Computed values

With DFT-r2SCAN, we obtain for Si at the Σ5 (210)[001] symmetric tilt grain boundary in fcc Al (substituting for Al, 2.8 solute atoms per nm²) a shortest Si-Al contact of 2.47 angstrom and a change in grain boundary normal expansion with respect to the clean boundary of -0.11 angstrom.